Formula	Symmetry	Method	Atomic volume [Å3/atom]
tetragonal V2MoO6	P42/mnm, tetragonal	DFT (r2SCAN)	10